1. F6KP [R-3, no. 148]: r²SCAN (remark: without LO-TO splitting) ω_max(Γ) 806 cm⁻¹
2. BaY2Te4 [Pnma], at 600 K: r²SCAN+rVV10 median heat-carrier speed in the least thermally conductive direction 1.2 km/s, median phonon scattering time for heat-carrying modes in the direction of poorest heat conduction 7.3 ps
3. F2OTe [P21, no. 4]: r²SCAN+rVV10 maximum phonon frequency 821 cm⁻¹, maximum longitudinal phonon frequency at the Gamma point 819 cm⁻¹, DOS-weighted average phonon frequency ω_av 297 cm⁻¹, first-moment Debye temperature 570 K, width of the widest forbidden frequency range between phonon bands 79 cm⁻¹, zero-point vibrational energy (ZPVE) 55.2 meV atom⁻¹
4. S3Sc2 [C2/c, no. 15], holes: HSE06+SOC max. power factor/τ (Seebeck magnitude ≥ 100 μV/K, T = 300 K) 5.3 ×10¹⁰ W/(m K² s)
5. ordered Cd0.5Zn0.5Se [Pmn21, no. 31]: r²SCAN+rVV10 pressure dependence ∂ν_i/∂P of the highest-frequency vibration 6.0 cm-1/GPa, Gruneisen parameter of the highest phonon mode 1.64, minimum mode Grüneisen parameter γ_min (ω ≥ 50 cm-1) -1.7, bulk modulus 60 GPa
6. CsF3Tl [Fm-3m, no. 225]: r²SCAN E_form -2.44 eV/atom
7. CaCuScSeTe2 [Cmcm, no. 63]: r²SCAN electron Fröhlich coupling constant 0.994, binding energy of the electron polaron 27 meV, polaron-renormalized electron effective mass 0.73 m_0, Fröhlich coupling constant α for holes 0.827, h⁺ polaron binding energy 22 meV, effective mass of the hole polaron 0.45 m_0
8. ordered In0.25Ga0.75As [P-43m, no. 215]: r²SCAN+rVV10 and r²SCAN max. thickness-shear k² 0.5 %, thin-film piezo coefficient e31f (max.) 0.18 C m⁻², maximum piezoelectric energy-harvesting figure of merit (FOM) 0.3 GPa
9. ordered In0.75Al0.25Sb [I-42m, no. 121]: r²SCAN+SOC (remark: The undoped crystal's own electrons and holes change the coefficient by 10 μV/K or more up to 10¹⁸ per cm³ at 600 K and up to 10¹⁹ at 900 K, and the second set's often at heavier doping and lower temperature too. Those values, of which some even have their sign reversed, hang on the gap, and on giving electrons and holes the same relaxation time. r2SCAN usually makes a gap too narrow. HSE06 gives these bands a gap of 0.64 eV) intrinsic carrier concentration at 300 K 6e+14 cm⁻³, intrinsic carrier concentration at 600 K 9.1e+16 cm⁻³, intrinsic carrier concentration at 900 K 8.2e+17 cm⁻³
10. BeLa3LuS7 [P63, no. 173]: r²SCAN S c-axis RMS displacement at 298 K 0.096 Å, square root of the mean-square displacement (MSD) of S along an axis normal to c at 298 K 0.095 Å
11. Ge2LaLi [Pnma, no. 62]: r²SCAN EPC constant λ 0.29, share of the total EPC constant due to the three lowest-frequency phonon branches 8 %, superconducting critical temperature T_c 0.00 K, superconducting Tc from anisotropic theory 0.00 K, phonon-enhanced Sommerfeld coefficient 2.8 mJ/(K² mol of formula units), sum of the spin-up and spin-down DOS at the Fermi energy 0.23 per eV per atom
12. CuIn4S8Sn [R3m, no. 160], at T = 300 K: r²SCAN frequency at 50% cumulative lattice thermal conductivity for 100 nm grains 40 cm⁻¹, frequency at 90% cumulative lattice thermal conductivity for 100 nm grains 129 cm⁻¹
13. Dy3GaNiS7 [P63, no. 173]: r²SCAN maximum phonon frequency 402 cm⁻¹, maximum longitudinal phonon frequency at the Gamma point 402 cm⁻¹, DOS-weighted average phonon frequency ω_av 198 cm⁻¹, first-moment Debye temperature 380 K, width of the widest forbidden frequency range between phonon bands 50 cm⁻¹, zero-point vibrational energy (ZPVE) 36.8 meV atom⁻¹
14. 4H-SiC [P63mc]: r²SCAN specific heat capacity at 300 K 0.669 J/(g K)
15. Ca2CoSbO6 [P21/c]: r²SCAN+U and HSE06 frequency of the most intense IR-active phonon 308 cm⁻¹, integrated IR intensity (strongest peak) 987 km/mol, IR intensity summed over all modes 9449 km/mol, highest polar LO phonon frequency 738 cm⁻¹
16. vysotskite (PdS) [P42/m, no. 84]: r²SCAN Δa/a (%) per 1% ΔV/V 0.35, Δc/c_0 in percent at a ΔV/V_0 of 1% 0.29
17. zinc-blende BeSe [F-43m, no. 216], inner-shell 3d electrons of Se atoms, reference: 2H-NbSe2, in space group 194: r²SCAN E_B measured from E_VBM 53.56 eV, binding energy shift ΔE_B 0.46 eV, initial-state shift -0.69 eV, screening contribution to ΔE_B 1.15 eV
18. Ba3Cu2Rb2S10Sb2 [C2/m, no. 12]: r²SCAN+rVV10 and r²SCAN electron Fröhlich coupling constant 2.53, binding energy of the electron polaron 55 meV, polaron-renormalized electron effective mass 1.6 m_0, Fröhlich coupling constant α for holes 4.30, h⁺ polaron binding energy 95 meV, mean longitudinal optical phonon energy 21 meV
19. Er2Ge2Mg [P4/mbm, no. 127], holes: HSE06 Seebeck coefficient at 300 K and a carrier concentration of 1e+18 cm⁻³ 1 uV/K, Seebeck coefficient at 300 K and a carrier concentration of 1e+19 cm⁻³ 1 uV/K, Seebeck coefficient at 300 K and a carrier concentration of 1e+20 cm⁻³ 1 uV/K, Seebeck coefficient at 300 K and a carrier concentration of 1e+21 cm⁻³ 0 uV/K
20. CoO6RhSr3 [C2/c, no. 15]: r²SCAN+U maximum phonon frequency 632 cm⁻¹, maximum longitudinal phonon frequency at the Gamma point 630 cm⁻¹, DOS-weighted average phonon frequency ω_av 288 cm⁻¹, first-moment Debye temperature 552 K, width of the widest forbidden frequency range between phonon bands 19 cm⁻¹, zero-point vibrational energy (ZPVE) 53.5 meV atom⁻¹
21. AlOCl [Pca21], at 600 K: r²SCAN+rVV10 frequency at 50% cumulative lattice thermal conductivity for 100 nm grains 274 cm⁻¹, frequency at 90% cumulative lattice thermal conductivity for 100 nm grains 448 cm⁻¹
22. N3PSi [Cc, no. 9], at T = 300 K: r²SCAN median mean free path Λ of thermal energy carriers 330 nm, v_median of heat-carrying phonons 5.7 km/s, median lifetime of heat-carrying phonons 54 ps
23. AlFeRhZr [F-43m, no. 216]: r²SCAN F_vib(50 K) 40 meV atom⁻¹, F_vib(100 K) 38 meV atom⁻¹, F_vib(200 K) 25 meV atom⁻¹, F_vib(298 K) 2 meV atom⁻¹, F_vib(600 K) -110 meV atom⁻¹, F_vib(1000 K) -317 meV atom⁻¹
24. hexagonal F3RbZn: r²SCAN F_vib(50 K) 38 meV atom⁻¹, F_vib(100 K) 35 meV atom⁻¹, F_vib(200 K) 19 meV atom⁻¹, F_vib(298 K) -8 meV atom⁻¹, F_vib(600 K) -130 meV atom⁻¹, F_vib(1000 K) -351 meV atom⁻¹